Task: estimate the r2SCAN+rVV10 result for SrTiO$_3$ (perovskite, 4 f.u. cell, 1 Al in place of Ti, 1 F in place of O) (minimum-energy configuration among those sampled, fully optimized, P4 symmetry, a ≤ b ≤ c in pseudocubic notation) (remark: not checked against measurements; the cell is polar, so this may be a frozen ferroelectric's response; omits the quantum motion that keeps real SrTiO3 non-polar; includes local shifts around the defects).
Answer: ionic polarization from formal charges 10.0 μC/cm²

Task: estimate the HSE06 (partly with r2SCAN force constants) + T-matrix and Boltzmann transport result for Ta on the Ge site (Ta$_{\mathrm{Ge}}$) in zinc-blende Ge$_{0.5}$Si$_{0.5}$ in No. 216 (ordered structure, charge state -1, 2 unpaired electrons, phonon-carrier scattering neglected, defect concentration 1×10²⁰ cm⁻³, T = 300 K, RTA) (remark: the same calculation in r2SCAN missed its lab check on dopants that give free carriers; leaves out scattering by the defect's spin or reorientation; from a small supercell, whose images affect the defect strongly; the real, disordered material conducts heat much less well).
Answer: phonon frequency (below which 50% of the heat is carried) 1.3 THz and phonon mean free path (below which 50% of the heat is carried) 760 nm

Task: estimate the r2SCAN+rVV10 result for CF2 adsorbed on bare Ir(111) (coverage 0.98 per nm², intact).
Answer: deformation energy of the surface 0.24 eV, deformation energy of the adsorbate 0.11 eV, interaction energy of the deformed adsorbate and surface -3.31 eV, nonlocal dispersion term of the adsorption energy -0.25 eV, zero-point energy change on adsorption 0.07 eV and highest harmonic wavenumber of the adsorbate 1042 cm-1

Q: What does optB88-vdW//r2SCAN+rVV10 give for a full inhibitor layer of hexamethyldisilazane (bound by SiMe3(NHSiMe3) → Si2C6H18N* + ½ H2) on W (110), bare (1.48 nm² surface unit cell, packing density 2.0 molecules/nm²) (remark: r2SCAN+rVV10 missed its lab check on layers' densities and losses; a molecule has in effect broken)?
A: The mean reaction energy per molecule is -1.24 eV.

Task: estimate the ωB97M-V//ωB97X-D3(BJ) result for the PbCl$_2$ + Cl⁺ + 2e⁻ channel in the electron ionization of gas-phase PbCl$_3$ (remark: not checked against measurements).
Answer: thermochemical threshold energy at 0 K 14.06 eV

Task: estimate the PBE0-D3(BJ) result for the gas-phase reaction CuEt → Cu + Et.
Answer: Cu-C distance to the leaving ligand in the reactant 1.891 Å, total Wiberg-Mayer bond order to the leaving ligand 0.92, relaxed force constant of the bond that breaks 203 N/m, Bader charge on the leaving ligand in the reactant -0.21 e and electronic dissociation energy to unrelaxed fragments 239 kJ/mol

Task: estimate the LAK on r2SCAN geometries result for an O atom (bonded to 1 In, 1 Ga and 1 Zn; 1.76 Å from the defect) at interstitial H (charge +1; as a hydroxyl; nearest metals Ga at 2.5 Å, Zn at 2.5 Å, Zn at 2.5 Å, Zn at 2.6 Å and Ga at 3.0 Å) in InGaZnO$_4$ with an amorphous structure (remark: such values missed their lab check; a learned potential made the glass).
Answer: quadrupole coupling C_Q of ¹⁷O -2.96 MHz

Task: estimate the harmonic transition-state theory on r2SCAN+rVV10//rev-vdW-DF2 result for the reaction Si3H8* → SiH3SiHSiH3* + H* on Si-terminated C54-TiSi2(111) precovered with 10.3 Cl per nm² (1.36 nm² cell) (remark: the same calculation in rev-vdW-DF2 missed its lab check on clean surfaces' barriers; the surface itself rearranges; the layer rearranges into a lower form than its reference; an adsorbed state may be short-lived; it may split as it lands; the layer has a lower arrangement that the search missed; counts from the reactant's rearranged layer; the top may be too high, as its layer is in a higher form than the reactant's; may include a further rebuilding of the surface).
Answer: log10 of the forward rate constant in s⁻¹ (200 °C) -11.7, log10 of the forward rate constant in s⁻¹ (300 °C) -7.7 and log10 of the forward rate constant in s⁻¹ (400 °C) -4.8